Computed values

Formula & Space group & Case & Theory & Remark & Result & lab value \\
\hline
TlSbO2 & C2/c & - & rev-vdW-DF2 & - & calculated smallest valence-to-conduction band separation at the same k-point 2.05 eV & - \\
SrW$_{2}$O$_{6}$ & C2/m & - & r2SCAN+U & - & mass density 7.07 g/cm³; decomposition energy (negative if stable) 80 meV per atom & - \\
TaRuPd$_{2}$ & P4/mmm & (111)-oriented surface & r2SCAN meta-GGA & - & E$_{ads}$(H) from r2SCAN -0.90 eV; E$_{ads}$(S) from r2SCAN -2.54 eV; E$_{ads}$(H) − E$_{ads}$(S) (r2SCAN) 1.64 eV & - \\
MgVO$_{3}$ & Cmcm & - & r2SCAN meta-GGA & - & Wulff-shape surface energy Σγ_hkl A$_{hkl}$/ΣA_hkl 0.85 J/m²; flatness of the equilibrium crystal shape 1.06; elongation ratio of the Wulff shape 1.02; sphericity of the Wulff shape 0.90; E$_{form}$ (5 nm NP) -2.716 eV per atom & - \\
Ti$_{2}$Fe$_{3}$Ir & P6$_{3}$/mmc & - & r2SCAN meta-GGA & - & largest atomic magnetic moment 2.57 μ_B; saturation magnetic polarisation J$_{s}$ 0.75 T; magnitude of the spin polarization at the Fermi level 35 % & - \\
CaLu$_{7}$Nb$_{8}$C$_{16}$ & P$\bar{1}$ & - & r2SCAN meta-GGA & - & modulus of rigidity 160 GPa; elastic modulus 384 GPa & - \\
Mg2NCl & R-3m & (0001) surface & r2SCAN+rVV10 & - & ionisation energy 5.8 eV & - \\
MnSiO$_{3}$ clinopyroxene & - & - & r2SCAN+U & - & minimum anti-site pair energy 2.28 eV & - \\
beta-Sr2SiO4 & P21/c & (001) surface & G0W0@r2SCAN, with the vacuum from r2SCAN & about 1.2 eV more on a face of like energy & quasiparticle ionisation energy (IE) from G_0W_0 6.15 eV; G0W0 electron affinity -1.35 eV & - \\
AgSbTe$_{2}$ & R$\bar{3}$m & - & r2SCAN+rVV10 & - & ΔH$_{f}$ -0.1 eV per atom & AgSbTe2 (Fm-3m): formation enthalpy -44.5 kJ/mol (298 K, EMF) \\
Hf2SnSb3 & P-4m2 & - & r2SCAN+rVV10 & - & modulus of rigidity 48 GPa; elastic modulus 123 GPa & - \\
Ge$_{3}$As$_{2}$Te$_{6}$ & R$\bar{3}$m & - & HSE06 hybrid DFT & - & calculated smallest valence-to-conduction band separation at the same k-point 0.51 eV & - \\
Na2AuSb & Cmcm & - & r2SCAN+rVV10 & - & elongation ratio of the Wulff shape 1.49; flatness of the equilibrium crystal shape 1.13; relative area of the most exposed facet family in the Wulff construction 42 %; Wulff-shape surface energy Σγ_hkl A$_{hkl}$/ΣA_hkl 0.52 J/m²; E$_{form}$ (5 nm NP) -0.400 eV per atom; sphericity of the Wulff shape 0.896 & - \\
Lu$_{3}$CuO$_{6}$ & P$\bar{1}$ & - & r2SCAN+U & - & mass density 9.32 g/cm³; decomposition energy (negative if stable) 34 meV per atom & - \\
MgAl$_{2}$O$_{4}$ spinel & Fd$\bar{3}$m & - & DFT-LDA & - & mass density 3.66 g/cm³; decomposition energy (negative if stable) -30 meV per atom & density 3.58 g/cm³ (293 K) \\
Sc$_{2}$Nb$_{3}$Si$_{3}$ & Cmcm & - & r2SCAN meta-GGA & - & mass density 5.43 g/cm³; decomposition energy (negative if stable) 25 meV per atom; cohesive energy 5.91 eV per atom; D(E$_{F}$) 0.54 per eV per atom & - \\
YAu & Cmcm & (111)-oriented surface & r2SCAN+rVV10 & - & electron work function 3.5 eV & - \\
Lu2Ag2Sn & P4/mbm & (211) surface & r2SCAN meta-GGA & - & electron work function 3.9 eV & - \\
V$_{20}$RuSi$_{4}$C$_{7}$ & Cmm2 & (011)-oriented surface & r2SCAN meta-GGA & - & surface energy γ 2.6 J/m² & - \\
TlAgHgSe$_{3}$ & Cm & - & r2SCAN+rVV10 & - & mass density 7.20 g/cm³; decomposition energy (negative if stable) 35 meV per atom; cohesive energy 2.61 eV per atom; D(E$_{F}$) 0.02 per eV per atom & - \\
Y$_{3}$N$_{2}$ & Fddd & - & r2SCAN+D4 & - & net magnetization 0.0 μB/atom & - \\
LaAg$_{4}$In$_{3}$(SeO$_{4}$)$_{8}$ & C2/m & (110)-oriented surface & r2SCAN meta-GGA & perhaps lowered by a distortion & surface energy γ 0.4 J/m² & - \\
Hf3C2 & Fddd & (103) surface & r2SCAN meta-GGA & - & electron work function 3.5 eV & - \\
Ga$_{2}$GeSe & I$\bar{4}$2d & (110)-oriented surface & r2SCAN+rVV10 & - & surface energy γ 0.8 J/m² & - \\